Computed values

Task: estimate the r²SCAN result for Hf1 Ir8 Mg3 [P3m1, No. 156] (on the lattice of Mg3HfCo8).
Answer: theoretical band gap Eg 0.0 eV

Q: What does HSE06 give for VMo2SiN2 [P4mm]?
A: The theoretical band gap Eg is 0.0 eV.